Calculated properties

According to r²SCAN, Ir (Fm3̄m) (in uniaxial strain normal to (110), lateral lattice held) (remark: past the first instability in r2SCAN) has a separation of the neighboring iridium atoms pulled apart most under tensile loading to 12% strain of 3.044 Å, a separation of the neighboring iridium atoms pulled apart most under tensile loading to 15% strain of 3.125 Å, a separation of the neighboring iridium atoms pulled apart most under tensile loading to 18% strain of 3.207 Å and a separation of the neighboring iridium atoms pulled apart most under tensile loading to 21% strain of 3.288 Å.